DFT results

The (110) surface of PdNiSi2 in Pmm2 (9.1 Å film) was studied in DFT-r2SCAN, where its E_surf equals 0.84 J/m^2.
An atomically thin sheet of ordered GeAs0.5P0.5 in Cm (1 layer) was studied in revPBE+D3(BJ), where its electron affinity (EA) equals 3.50 eV.
Within DFT-PBE, a (11-20)-oriented ordered GaP0.5As0.5 surface in R3m (3.9 Å film) (remark: doubtful: it includes the strain energy of another functional's geometry) is found to have an E_surf of 0.51 J/m^2.
Within PBEsol+U, Sr2HfTiO6 in I4/m (remark: doubtful: it includes the strain energy of another functional's geometry) is found to have an energy of mixing ΔE_mix (reference states: SrHfO3 and SrTiO3, both in space group I4/mcm) of 4.303 meV/atom.